| compound | space group | system | functional | remark | result |
|---|---|---|---|---|---|
| (-111)-oriented monoclinic HfO2 after surface hydroxylation (2.3 × 10¹⁴ terminal and 2.3 × 10¹⁴ bridging OH groups/cm²) | - | N atom (in C6H6N; bonded to H and C, and to Hf of the surface; accepting an H bond from O) of the adsorbed product of the step OH* + aniline → NHPh* + H2O, coverage 0.76 × 10¹⁴ cm⁻² | PBEsol ΔSCF on r2SCAN+rVV10 geometries | not checked against measurements; the product may have lower forms | N 1s core-electron binding energy shift ΔCEBE relative to N with 2 H and C as bonded neighbours in aniline vapour -2.71 eV |
| α-cristobalite SiO2(101) with 4.9 single silanols per nm² | - | N atom (in Cl2H3HfN2; bonded to H, N and Hf; accepting an H bond from O) of the adsorbed product of the step O-HfCl3* + N2H4 → O-HfCl2(NHNH2)* + HCl (earlier: HfCl4 binds at O-H and loses Cl as HCl), coverage 0.61 per nm² | PBEsol ΔSCF on r2SCAN+rVV10 geometries | not checked against measurements; the product may have lower forms | N 1s core-electron binding energy shift (ΔCEBE) relative to N bound to 2 H and N in an isolated N2H4 molecule -1.27 eV |
| β-Si3N4 | P63/m | Ti on Si's site next to interstitial H, charge -1, atom: N with 2 Si at 1.65 to 1.69 Å and 1 Ti at 1.91 Å, 1.9 Å from the defect | PBEsol ΔSCF on r2SCAN geometries | such values missed their lab check | N 1s core-level shift relative to the same site in the perfect crystal -1.72 eV; N 1s core-level shift with respect to the site-averaged pristine bulk value -1.63 eV |
| diamond cubic Si | - | (Ge_Si + N_i) complex, charge -1, atom: N with 2 Si at 1.64 Å, part of the defect | PBEsol ΔSCF on r2SCAN geometries | such values missed their lab check; one k-point can split like atoms by about 0.3 eV | N 1s core-level binding energy shift relative to substitutional N on the Si site in charge state -1 -2.20 eV |
| wurtzite GaN | - | O_N, charge +1, atom: N with 4 Ga at 1.92 to 1.96 Å, 3.2 Å from the defect | r2SCAN ΔSCF | such values missed their lab check | N 1s core-electron binding energy shift (ΔCEBE) relative to the pristine lattice 0.50 eV; initial-state N 1s binding-energy shift with respect to the pristine crystal 0.50 eV; ΔE_B(N 1s) due to final-state effects (vs. the pristine host) 0.00 eV |
| bare Ru(0001) | - | N atom (bonded to 2 C and Hf, and to Ru of the surface; one of 3 alike) of intact adsorbed HfCp(NMe2)3, coverage 0.99 per nm² | r2SCAN ΔSCF on r2SCAN+rVV10 geometries | not checked against measurements | work-function-corrected N 1s BE shift (adsorbate-free surface Φ added) relative to N coordinated to 2 C and one Hf in tris(dimethylamino)cyclopentadienylhafnium vapor 1.07 eV; initial-state part of the N 1s shift (relative to N bonded to 2 C and Hf in gaseous HfCp(NMe2)3, after adding the adsorbate-free surface's work function) 3.33 eV; final-state (screening) part of the N 1s shift (relative to N bonded to 2 C and Hf in gaseous HfCp(NMe2)3, after adding the adsorbate-free surface's work function) -2.26 eV |